{"compound": "(001)-oriented ZrTiO4 surface", "space_group": "P2/c", "system": "7.6 Å thick layer", "method": "DFT-PBEsol", "electron affinity χ [eV]": 3.71}
{"compound": "(110)-oriented GaP surface", "system": "5.8 Å thick layer", "method": "PBEsol+D3", "electron affinity χ [eV]": 5.08, "expt.": "electron affinity 3.45 eV (single crystal, (110) face, cleaved surface, approximate preliminary value, photoemission)"}
{"compound": "(11-20)-oriented MgZnSe2 surface", "space_group": "R3m", "system": "6.1 Å thick layer", "method": "HSE06@PBE", "electron affinity χ [eV]": 3.11}
{"compound": "MgCdI4", "system": "neutral Mg-on-Cd antisite in a sheet, 36-atom cell", "method": "DFT-r2SCAN", "electron affinity χ [eV]": 3.67}
{"compound": "(100)-oriented TiSnO4 surface", "space_group": "Pmn21", "system": "9.2 Å thick layer", "method": "PBEsol+U", "electron affinity χ [eV]": 4.83}
{"compound": "(110)-oriented beta-Ga2O3 surface", "system": "9.0 Å thick layer", "method": "PBE+D3(BJ)", "electron affinity χ [eV]": 4.95, "expt.": "Ga2O3 (C2/m): electron affinity 4 eV (approximate)"}
{"compound": "Sb4Se3Te3", "space_group": "Cm", "system": "freestanding sheet, 2 monolayers", "method": "DFT (LDA)", "remark": "doubtful", "electron affinity χ [eV]": 4.63}
{"compound": "(11-20)-oriented CdZnSSe surface", "space_group": "P3m1", "system": "4.1 Å thick layer", "method": "DFT-PBE", "electron affinity χ [eV]": 3.63}
{"compound": "(110)-oriented zinc blende HgSe surface", "space_group": "F-43m", "system": "17.4 Å thick layer", "method": "r²SCAN+rVV10", "electron affinity χ [eV]": 5.19}
{"compound": "TiSiC2", "space_group": "P3m1", "system": "(11-20) surface, 9.7 Å film", "method": "MS2", "electron affinity χ [eV]": 3.14}
{"compound": "(11-20)-oriented Ga2AlP2As surface", "space_group": "P3m1", "system": "7.9 Å thick layer", "method": "HSE06@PBE", "electron affinity χ [eV]": 3.88}
{"compound": "(010)-oriented InAl3N4 surface", "space_group": "Cm", "system": "8.0 Å thick layer", "method": "DFT (LDA)", "electron affinity χ [eV]": 4.15}
{"compound": "(110)-oriented zinc blende SiSn surface", "system": "H-terminated 10.6 Å slab", "method": "LAK", "electron affinity χ [eV]": 3.13}
{"compound": "(001)-oriented AlTaO4 surface", "space_group": "P2/c", "system": "9.8 Å thick layer", "method": "DFT-PBEsol", "electron affinity χ [eV]": 3.84}
{"compound": "In3GaTe2Se2", "space_group": "Cm", "system": "freestanding sheet, 1L", "method": "r²SCAN+D4", "remark": "doubtful", "electron affinity χ [eV]": 4.20}
{"compound": "GeSb2Se4", "space_group": "R3m", "system": "freestanding sheet, 1L", "method": "HSEsol", "remark": "doubtful", "electron affinity χ [eV]": 4.81}